CuInP2S6-type monolayer of CuGaP2Se6 in its polar form, the polar form is taken with its dipole pointing up, in an applied vertical field D/ε0, positive upward, atoms held fixed, steps are vacuum above minus below, without the applied field's own drop / PBEsol (remark: not checked against measurements) / electrostatic potential step at 2 V/nm 1433.8 mV